r2SCAN gives the Pd-Ni-In compound Pd2NiIn (P4/mmm) an average DOS within approximately ±0.2 eV of the Fermi level of 0.700 states/eV per atom, a mean Fermi velocity ⟨vF⟩ of 3.365 10⁵ m/s, a spin polarisation near the Fermi level of -68.38 %, an arithmetic mean of the Voigt and Reuss shear moduli of 57.47 GPa, an E_VRH of 154.1 GPa and an elastic tensor component C11 of 210.4 GPa.
OFR2 gives indium aluminum carbide (InAl2C) (P63/mmc) an average DOS within approximately ±0.2 eV of the Fermi level of 0.130 states/eV per atom.
PBEsol predicts that the Sc-Ni-In compound ScNi4In (F-43m) has an average DOS within approximately ±0.2 eV of the Fermi level of 0.734 states/eV per atom.
PBEsol gives the Ta-Ir-Co compound Ta3Ir4Co (P4/mmm) (lattice fixed to that of Ta3Ir4Al) an average DOS within approximately ±0.2 eV of the Fermi level of 0.935 states/eV per atom, a spin polarisation near the Fermi level of -17.82 % and a max. atomic spin moment ms of 1.876 μB.
r2SCAN gives the Ti-Ru-Al compound Ti4RuAl5 (P4/mmm) an average DOS within approximately ±0.2 eV of the Fermi level of 0.757 states/eV per atom.
vdW-DF3-opt2 predicts that the Hf-Ga compound Hf3Ga2 (P4/mbm) has an average DOS within approximately ±0.2 eV of the Fermi level of 1.055 states/eV per atom.
optB86b-vdW predicts that the Pu-Co compound PuCo2 (Fd-3m) has an average DOS within approximately ±0.2 eV of the Fermi level of 3.298 states/eV per atom and a max. atomic spin moment ms of 0.000 μB.
r2SCAN predicts that magnesium vanadium oxide (Mg2VO3) (P-3m1) (remark: doubtful: a missing or small moment may come from starting with too little spin, or none) has an average DOS within approximately ±0.2 eV of the Fermi level of 0.286 states/eV per atom.
HSE06 predicts that Ti4PbSiN2 (P2/m) has an average DOS within approximately ±0.2 eV of the Fermi level of 0.355 states/eV per atom.
AM05 predicts that manganese rhodium antimonide (Mn2Rh3Sb) (P-3m1) (+1.5% equibiaxial strain in (0001)) has an average DOS within approximately ±0.2 eV of the Fermi level of 0.600 states/eV per atom, a spin polarisation near the Fermi level of -5.17 % and a max. atomic spin moment ms of 3.722 μB.
HSE06 predicts that the Ce-Sn compound CeSn (Pm-3m) has an average DOS within approximately ±0.2 eV of the Fermi level of 1.168 states/eV per atom, a spin polarisation near the Fermi level of 27.61 % and a max. atomic spin moment ms of 1.083 μB.
HSE06 gives the Ti-Ir-Cu-Al compound TiIrCuAl5 (P3m1) an average DOS within approximately ±0.2 eV of the Fermi level of 0.205 states/eV per atom.
HSE06 gives fcc Ir (+4.5% shear deformation between [110] and [001]) an average DOS within approximately ±0.2 eV of the Fermi level of 0.669 states/eV per atom and a mean Fermi velocity ⟨vF⟩ of 10.23 10⁵ m/s.
r2SCAN predicts that vanadium sulfide (VS) (Pnma) (-2.4% (010) biaxial strain, out-of-plane dimension fixed) has an average DOS within approximately ±0.2 eV of the Fermi level of 0.824 states/eV per atom, an energy difference ΔE with respect to the unstrained lattice of 20.70 meV atom⁻¹ and a mean biaxial stress (tension positive) of -10.69 GPa.
SCAN gives the Ru-Cu-Al compound Ru2CuAl6 (C2/m) (external pressure of 5 GPa) an average DOS within approximately ±0.2 eV of the Fermi level of 0.183 states/eV per atom.
r2SCAN gives yttrium manganese ruthenium silicide (Y2Mn3RuSi4) (P-4m2) an average DOS within approximately ±0.2 eV of the Fermi level of 0.490 states/eV per atom, a spin polarisation near the Fermi level of -17.54 %, an arithmetic mean of the Voigt and Reuss shear moduli of 85.11 GPa, an E_VRH of 210.0 GPa, an elastic tensor component C11 of 216.8 GPa and an elastic tensor component C12 of 107.0 GPa.
r2SCAN gives zirconium telluride (Zr2Te) (Cmcm) (+1.5% equibiaxial strain in (010)) an average DOS within approximately ±0.2 eV of the Fermi level of 0.605 states/eV per atom, an energy difference ΔE with respect to the unstrained lattice of 5.596 meV atom⁻¹ and a mean biaxial stress (tension positive) of 2.618 GPa.
rMS-RPBEl predicts that the Ir-Cu-Al compound Ir2CuAl4 (R-3m) has an average DOS within approximately ±0.2 eV of the Fermi level of 0.255 states/eV per atom.
rev-vdW-DF2 gives InAl2N2Sb (P3m1) an average DOS within approximately ±0.2 eV of the Fermi level of 0.251 states/eV per atom.
r2SCAN predicts that the Sc-Au-Ga compound ScAuGa (P-62m) has an average DOS within approximately ±0.2 eV of the Fermi level of 0.241 states/eV per atom.
LDA predicts that scandium hafnium zirconium oxide (Sc6HfZrO2) (Cm) has an average DOS within approximately ±0.2 eV of the Fermi level of 1.164 states/eV per atom.
r2SCAN predicts that the Ti-Mn-Fe-Pt compound TiMnFePt (F-43m) (+1.5% equibiaxial strain in (001)) (remark: doubtful) has an average DOS within approximately ±0.2 eV of the Fermi level of 0.510 states/eV per atom, a mean Fermi velocity ⟨vF⟩ of 2.900 10⁵ m/s, a spin polarisation near the Fermi level of -6.07 %, a max. atomic spin moment ms of 3.759 μB, an orbital magnetic moment of the most magnetic element of 0.027 μB and an energy difference ΔE with respect to the unstrained lattice of 3.214 meV atom⁻¹.
PBEsol predicts that the Hf-Ni-Al compound HfNiAl (P-62m) has an average DOS within approximately ±0.2 eV of the Fermi level of 0.422 states/eV per atom.
LDA predicts that CuO (Cmce) (started as Cmce) has an average DOS within approximately ±0.2 eV of the Fermi level of 0.784 states/eV per atom.